Calculated properties

the orthorhombic PtSi (110) surface (space group #62) (7.6 Å film) was studied in GAM (remark: doubtful: it includes the strain energy of another functional's geometry), where its surface energy equals 1.32 J/m².